## Pd2PtNiSi4 (space group Amm2, orthorhombic)
OFR2 results
remark: doubtful: it includes the strain energy of another functional's geometry
formation energy: -0.46 eV per atom

## HfPd2Cu (space group I4/mmm, tetragonal)
RPA@r2SCAN results
formation energy: -0.67 eV per atom

## SrAg2S2 (space group I41/amd, tetragonal)
hybrid DFT (HSE06) results
formation energy: -1.01 eV per atom

## FrCs2Ag3Sb2 (space group R-3m, rhombohedral)
PET-MAD-S 1.6 (machine-learned potential) results
formation energy: -0.42 eV per atom

## Ba3ZnAlSn2 (space group Imm2, orthorhombic)
vdW-DF-cx results
remark: doubtful: it includes the strain energy of another functional's geometry
formation energy: -0.55 eV per atom

## Sn4ZnSeTe4 (space group R3m, rhombohedral)
DFT (r2SCAN) results
formation energy: -0.28 eV per atom

## FeCoPd4Mn10 (space group C2/m, monoclinic)
DFT (r2SCAN) results
remark: doubtful: it relaxed to a cell whose proportions differ from the given one's by over 8%
formation energy: -0.08 eV per atom

## Ba2AgAu4Sb3 (space group P-4m2, tetragonal)
vdW-DF-cx results
remark: doubtful: it includes the strain energy of another functional's geometry
formation energy: -0.56 eV per atom

## Sn4SiC3 (space group P-6m2, hexagonal)
MACE-MPA-0 (machine-learned potential) results
remark: doubtful: it includes the strain energy of another functional's geometry
formation energy: 1.37 eV per atom

## InCr5S8 (space group C2/m, monoclinic)
MACE-MPA-0 (machine-learned potential) results
formation energy: -0.66 eV per atom

## Ti2W2C3 (space group R-3m, rhombohedral)
MS1 results
remark: doubtful: it includes the strain energy of another functional's geometry
formation energy: -0.19 eV per atom

## Nb4CoP (space group P4/mcc, tetragonal)
PET-OMat-S (machine-learned potential) results
formation energy: -0.45 eV per atom

## MgPt4Ni2Pd2 (space group Imm2, orthorhombic)
r2SCAN+rVV10 results
remark: doubtful: it includes the strain energy of another functional's geometry
formation energy: -0.23 eV per atom

## BeCd2SSe2 (space group Imm2)
PET-OMAD-S (machine-learned potential) results
formation energy: -0.62 eV per atom

## PtFeCo6 (space group Cmmm)
AM05 results
remark: doubtful: it includes the strain energy of another functional's geometry
formation energy: 0.01 eV per atom

## Cr2Fe (space group Cmcm)
DFT-PBEsol results
formation energy: 0.10 eV per atom

## HgInAsSe (space group R3m)
DFT (r2SCAN) results
formation energy: -0.34 eV per atom

## PbCuAsS4 (space group I-4, tetragonal), 33% unlike-species pairs, I-4 ordering
DFT-PBEsol results
formation energy: -0.11 eV per atom

## Sn4SSeTe2 (space group C2/m)
DFT-PBEsol results
formation energy: -0.36 eV per atom

## Ti2PSe2 (space group R-3m, rhombohedral)
rev-vdW-DF2 results
formation energy: -1.19 eV per atom

## InAl3BAs5 (space group R3m, rhombohedral)
DFT (r2SCAN) results
formation energy: -0.30 eV per atom

## Sb5Ga3N4As4 (space group R3m, rhombohedral)
DFT (LDA) results
remark: doubtful: it includes the strain energy of another functional's geometry
formation energy: 0.19 eV per atom

## CsCl-type CuZr
MACE-MPA-0 (machine-learned potential) results
formation energy: -0.11 eV per atom

## BiAlH6 (space group Fm-3m)
r2SCAN+D3(BJ) results
remark: doubtful: it includes the strain energy of another functional's geometry
formation energy: 0.31 eV per atom

## ZrTaNb (space group P3m1, trigonal)
MACE-MPA-0 (machine-learned potential) results
formation energy: 0.09 eV per atom

## MgPt2Ga (space group Fm-3m, cubic)
WC results
formation energy: -0.71 eV per atom

## NiPtF6 (space group R-3, rhombohedral)
hybrid DFT (HSE06) results
formation energy: -1.86 eV per atom

## Ta3PtS4Te4 (space group R3m, rhombohedral)
DFT (r2SCAN) results
formation energy: -0.67 eV per atom

## SrTlO6Cl (space group P312, trigonal)
MACE-MPA-0 (machine-learned potential) results
formation energy: -0.58 eV per atom

## Ti2GeN (space group P63/mmc)
vdW-DF-cx results
remark: doubtful: it includes the strain energy of another functional's geometry
formation energy: -1.37 eV per atom

## Zr4Ir2Co (space group R-3m, rhombohedral)
PET-OMat-S (machine-learned potential) results
formation energy: -0.62 eV per atom

## NbCu7 (space group Fm-3m, cubic)
SCAN results
remark: doubtful: it includes the strain energy of another functional's geometry
formation energy: 0.22 eV per atom